[r2SCAN] Mo (molybdenum) (space group Im-3m, No. 229), vacancy-trapped iodine, vacancies in thermal equilibrium, I2 partial pressure of 1 bar, neglecting compound formation (remark: not checked against measurements): log10 of the solubility in I atoms per host atom (100 °C) = -53.5, log10 of the solubility in I atoms per host atom (400 °C) = -31.8, log10 of the solubility in I atoms per host atom (800 °C) = -21.7